Simulation summary

Calculations on O on As's site next to Si on As's site in zinc-blende GaAs in F-43m (charge -1, spin 1/2, about C1 symmetry, nucleus: Si with 4 Ga at 2.37 to 2.42 Å, part of the defect, 4.53 Å from the atom with the most spin) with r²SCAN on HSE06 geometries (remark: this charge is never the stable one; rough, as it's sensitive to the k-mesh; the isotropic part lacks core polarization) yield an isotropic ²⁹Si hyperfine coupling a of -3.86 MHz and an axial ²⁹Si hyperfine coupling b (A∥ = a + 2b) of -0.99 MHz.
With r²SCAN+rVV10//rev-vdW-DF2, we obtain for the surface reaction Ru(CH3)F4(ads) + H(ads) → RuF4(ads) + CH4(ads) on Al/Ru-terminated RuAl(110) (remark: the same calculation in rev-vdW-DF2 missed its lab check; the barrier may be far too high, as the top wasn't joined to the reactant; no saddle, as the path falls straight to the products; the slab's lower magnetic state isn't used) an energy of the proposed path's top above the separately adsorbed reactants of 1.38 eV.
Calculations on the reaction Sn(Me2amd)3* + F* → Sn vacancy + SnF(Me2amd)3(g) (Me2amd = N,N'-dimethylacetamidinate) at a top Sn atom (originally bonded to 6 F) on SnF4(001) slab (simulation cell with a 1.65 nm² cross-section parallel to the surface) with rev-vdW-DF2//r²SCAN+rVV10 (remark: not checked against measurements; a state may be metastable) yield a desorption energy of the etch product of 4.23 eV.
With transition-state theory on HSE06-D3(BJ)//r²SCAN+rVV10, we obtain for the reaction O-SbCl2* + Se(SiMe3)2 → O-SbCl(Se(SiMe3))* + SiMe3Cl (ligand swap with a co-reactant; following O-H* + SbCl3 → O-SbCl2* + HCl; the grafted Sb is bonded to one O of the surface) on α-cristobalite SiO2(101) with 4.9 Q3 silanols (single Si-OH) per nm² (cell cross-section 1.63 nm² parallel to the surface) (remark: not checked against measurements; a higher saddle may lie on the way) a log10 of the rate constant of crossing the barrier in s⁻¹ (from the adsorbed state, 100 °C) of -4.8, a log10 of the rate constant of crossing the barrier in s⁻¹ (from the adsorbed state, 200 °C) of -1.4, a log10 of the rate constant of crossing the barrier in s⁻¹ (from the adsorbed state, 300 °C) of 0.9 and a log10 of the rate constant of crossing the barrier in s⁻¹ (from the adsorbed state, 400 °C) of 2.4.
Calculations on the reaction Al(N(CH3)2)I2* → Al(N(CH3)2)I* + I* on Al/Cu-terminated θ-CuAl2(101) with harmonic transition-state theory on RPBE//rev-vdW-DF2 yield a log10 of the forward rate constant in s⁻¹ (200 °C) of 11.9, a log10 of the forward rate constant in s⁻¹ (300 °C) of 12.0, a log10 of the forward rate constant in s⁻¹ (400 °C) of 12.1, a log10 of the backward rate constant in s⁻¹ (300 °C, per site at unit coverages) of 10.7 and a log10 of the reaction probability per collision from the gas (300 °C) of 0.0.
Calculations on the C-Ti pair (C_O–Ti_Hf) in monoclinic HfO2 (charge -1, spin 1/2, on the O site with 4 Hf at a mean 2.20 Å, about C1 symmetry, nucleus: Ti with 6 O at 1.93 to 2.36 Å and 1 C at 1.98 Å, part of the defect, 1.98 Å from the atom with the most spin) with hybrid DFT (HSE06) (remark: transition-metal guests' couplings missed their lab check; this charge is never the stable one; much of the isotropic part may be the PAW potential's error; the orbital term is left out, and may be large) yield an isotropic ⁴⁷Ti hyperfine coupling a of 1.57 MHz.
With HSE06 (relaxed in HSE06), we obtain for O at an interstitial site in amorphous In-Ga-Zn oxide (In:Ga:Zn = 4:1:1 at. ratio) (site-averaged, Fermi level at the conduction band minimum (n-type limit), ½O2 reference) (remark: a learned potential made the glass; not checked against measurements, and a related check on crystals missed) a formation energy (charge -1) of 0.36 eV and a formation energy (charge -2) of -0.82 eV.
With LDA on r²SCAN+rVV10 geometries, we obtain for Y-for-Zn substitution at the (21-30) 180° domain wall of wurtzite-structure ZnO (array of kinks spaced 2.5 cells apart on an IDB*, wall moves as the kinks move, defect of charge +1, wall area 89 Å²/defect) (remark: not checked against measurements; uncorrected for its images' field, which can attract the wall) a binding energy to the wall (positive if they attract) of 0.149 eV and a size of its energy difference between the two domains of 0.000 eV.
Calculations on the oxidation of the Ge–Si bond in the SiGe cluster model Ge(SiH3)2(OH)-SiH3 by H2O2 in aqueous solution (3 further explicit waters, etchant at 1 mol/L, a second alternative to the lowest path found, multistep oxidation) with ωB97M-V/C-PCM//B3LYP-D4 (remark: this method missed its lab check; ωB97M-V's barriers for Ge and SiGe are far above those from measured etch rates) yield a Gibbs energy barrier at 25 °C (largest rise from the reactants or any minimum reached first) of 94.7 kJ/mol.
With RPBE on r²SCAN+rVV10 geometries, we obtain for an orthorhombic (Pca2_1) HfO2(111) ferroelectric capacitor with Ru(0001) electrodes at zero bias (6 cation planes thick, hcp Ru strained to fit the film, abrupt single-domain model, polarization counted from cubic fluorite, with 1/2 O removed for each outermost cation at its top interface) (remark: not checked against measurements) a difference between the polarities in the two interfaces' mean electron barrier (polarized up minus down) of -0.18 eV and an energy difference between the polarities (polarized up minus down) of -0.17 J/m².
Calculations on a Ga dangling bond (backed by three N) near the interface of SiO2 on the polar faces of GaN (0.7 Å into the GaN from interface 1, the Ga face, (0001), of GaN against SiO2, total charge 0, reaction: among the atoms of Ga-H + H2O, a step that breaks Ga-H and O-H and forms Ga-O, Ga-H and H-H) with DFT (r2SCAN) (remark: one path at one site in one model; a more direct path may be much lower; not checked against measurements) yield an energy of the transition state relative to the neutral passivated site alone and H2O in the gas of -0.51 eV.
With r²SCAN on HSE06 geometries, we obtain for Pt on Si's site in zinc-blende SiGe in F-43m (an ordered alloy, charge +1, spin 1/2, about C3v symmetry, nucleus: Ge with 3 Si at 2.39 to 2.42 Å and 1 Pt at 2.43 Å, 2.43 Å from the atom with the most spin, mean of 3 alike) (remark: sensitive to the k-mesh) a net spin on the atom (in its Voronoi cell) of 0.036 electrons.
Calculations on the gas-phase dissociative electron attachment e⁻ + Y(OH)(OEt)2 → Y(OEt)2⁻ + OH with CCSD(T)//ωB97X-D3(BJ) (remark: not checked against measurements) yield a thermochemical threshold energy at 0 K of 4.35 eV.
With TASK on r²SCAN geometries, we obtain for Ta-doped Zn2SnO4 (P4122) with 6.25% of the Sn sites substituted (7.7×10²⁰ cm⁻³) (non-SOC calculation, ordered array of neutral impurities, host at its undoped r2SCAN lattice constants) (remark: not checked against measurements) a band velocity relative to the undoped band's (corrected for the array's band folding, at the Fermi surface) of 0.98, a spectral weight kept by the unfolded band (at the Fermi surface) of 96 %, a share of the band on Ta (at the Fermi surface) of 1.2 % and a share of the band on the replaced atom before doping (at the Fermi surface) of 1.5 %.
Calculations on the clean NiAl(110) surface with an adsorbed Pd_5 cluster (lowest-energy geometry found, no chemical reaction with the support) with RPBE (remark: the same calculation in r2SCAN+rVV10 missed its lab check; this method wrongly makes the bulk metal magnetic) yield an energy per atom relative to the bulk metal of -0.20 eV.
Calculations on a shorted capacitor of polar (Pca21) ZrO2 (111) between Ag(111) electrodes (6 cation planes thick, fcc Ag strained to fit the film, abrupt single-domain model, polarization counted from cubic fluorite, at the interface that the polarization points toward) with r²SCAN+rVV10 (remark: not checked against measurements; the electrode is strained by up to 6.2%) yield an areal density of contacts from the film's O to the electrode's Ag of 4.4 per nm², a shortest length of contacts from the film's O to the electrode's Ag of 2.43 Å, a mean length of contacts from the film's O to the electrode's Ag of 2.43 Å, an areal density of contacts from the film's Zr to the electrode's Ag of 24.1 per nm², a shortest length of contacts from the film's Zr to the electrode's Ag of 3.09 Å and a mean length of contacts from the film's Zr to the electrode's Ag of 3.53 Å.
Calculations on [MoO(C2H6O7P2)(OH)(H2O)2] in aqueous solution (distorted octahedral, doublet, ligand bound by 2 phosphoryl O, protonated at alcohol O and phosphoryl O ×2; ligand, in any protonation state: 1-hydroxyethane-1,1-diphosphonate) with ωB97M-V/SMD//B3LYP-D4 with no outer waters yield an intrinsic atomic orbital charge on Mo of 1.82 e, an intrinsic atomic orbital charge on the 1-hydroxyethane-1,1-diphosphonate ligand of -1.31 e, a mean intrinsic atomic orbital charge per water ligand of 0.17 e, an intrinsic atomic orbital charge on the oxo ligand of -0.48 e, an intrinsic atomic orbital charge on the hydroxide ligand of -0.37 e and an intrinsic atomic orbital charge on the most positive H of 0.457 e.
Calculations on solid Mn(C6H5O)(CO)3 (C6H5O has SMILES [O-]C=C1C=CC=C1) (crystalline molecular solid, P21/c symmetry, primitive-cell Z = 4) with rev-vdW-DF2 yield a density of 1.786 g/cm³, a lattice constant along the unique axis of 11.413 Å and a lowest optical phonon wavenumber at Γ of 33 cm-1.
With DFT (r2SCAN), we obtain for an O atom (bonded to 5 Zn; to 4 Zn without the defect; 3.86 Å from the defect) at an O vacancy (charge +2; the missing O was bonded to 1 In and 3 Zn; nearest metals Zn at 2.1 Å, Zn at 2.1 Å, In at 2.5 Å, Zn at 2.8 Å and In at 3.3 Å) in amorphous In-Zn oxide (In:Zn = 1:3) (remark: not checked against measurements; a learned potential made the glass; without the cell's charged background, about 0.2 eV higher per unit of positive charge; with the core hole its sign may differ) an initial-state O 1s binding-energy shift (relative to its element's mean in the defect-free film) of 0.10 eV and an initial-state O 1s binding-energy shift (relative to the same atom without the defect) of 0.02 eV.
Calculations on the elementary step CH3CH* → CH3C* + H* on the Al/Cu-terminated η2-CuAl(001) surface, with cell axes ordered b < c < a with optB88-vdW//rev-vdW-DF2 (remark: not checked against measurements) yield a reaction energy (each species adsorbed separately) of 0.58 eV.
With rev-vdW-DF2, we obtain for HCHO(a) → CH2(a) + O(a) on Ru(0001) precovered with 1.3 hexafluoroacetylacetonato ligands/nm² (1.59 nm² cell, hfac: hexafluoroacetylacetonate) a C-O distance in the transition state (breaking bond) of 1.82 Å, a magnitude of the transition state's imaginary frequency (rigid slab) of 595 cm-1, a net Bader charge on the adsorbate in the transition state of -0.81 e and a zero-point correction to the forward barrier of -0.11 eV.
Calculations on the etch step (*Ge)SiHCl2 + H2O(g) → *GeH + SiHCl2(OH)(g) (H2O breaking the last Si-Ge back bond) on Ge(111):H (1 H per top Ge) (computational cell spanning 1.25 nm² in the surface plane) with HSE06-D3(BJ)//r²SCAN+rVV10 with a ωB97M-V cluster correction (remark: not checked against measurements) yield an adsorption energy before reaction (negative if bound) of -0.17 eV, a reaction energy (from the separated reactants to the separated products) of -0.51 eV, a reaction energy (from the separated reactants to the adsorbed products, before desorption) of -0.81 eV and a desorption energy of the gaseous product of 0.30 eV.
With binary-encounter-Bethe (BEB) theory on G0W0 levels//ωB97X-D3(BJ), we obtain for gaseous MoSCl2 (name: dichlorosulfidomolybdenum) (remark: not checked against measurements) a peak total electron-impact ionization cross section of 15.6 Å² and an electron energy at the peak of the ionization cross section of 66 eV.
Calculations on m-ZrO2 in P21/c co-substituted on the anion sublattice by N (1.56%) and H (1.56%) (relaxed lattice, Zr32O62NH simulation cell) with DFT (r2SCAN) yield a mean static permittivity (at fixed strain) of 20.0, a lowest principal static permittivity (at fixed strain) of 16.8, a middle principal static permittivity (at fixed strain) of 20.9 and a highest principal static permittivity (at fixed strain) of 22.2.